Computed values

* BiPdCuAg (space group F-43m, no. 216): WC density of states within about 0.2 eV of the Fermi energy 0.267 states/eV per atom, average band velocity magnitude at E_F 7.981 10⁵ m/s
* CoPtO2 delafossite, at a pressure of 6 GPa: r2SCAN (remark: doubtful) density of states within about 0.2 eV of the Fermi energy 0.108 states/eV per atom
* Ga2NiLa (space group Cmmm, no. 65), +2.25% biaxial (001) strain at constant perpendicular cell length: PBE density of states within about 0.2 eV of the Fermi energy 0.677 states/eV per atom
* AgAu2In3 (space group P3m1): LDA density of states within about 0.2 eV of the Fermi energy 0.432 states/eV per atom